Crystal; Case; Functional; Remark; Thermodynamically stable charge state [e]
interstitial Ca atom in hydrogenated amorphous carbon (a-C:H) containing 36 at.% H; EF halfway between the valence and conduction band edges; r²SCAN+rVV10 on r²SCAN geometries; "not checked against measurements; the glass is a bond-switching model; charge or spin leaves the guest in some cells"; 1
extra ruthenium atom in sp² amorphous BN; EF halfway between the valence and conduction band edges; r2SCAN; "not checked against measurements; the glass is a bond-switching model"; 0.00